{"compound": "Sc2TeS2", "space_group": "Immm", "method": "r²SCAN+rVV10", "V(300 K) [Å³ per atom]": 25.06, "density ρ at T = 300 K [g/cm^3]": 3.73, "bulk modulus K_0 in the static approximation [GPa]": 54, "bulk modulus (0 K) [GPa]": 54, "bulk modulus (300 K) [GPa]": 53, "C_p(300 K) [J/(mol K)]": 115.0}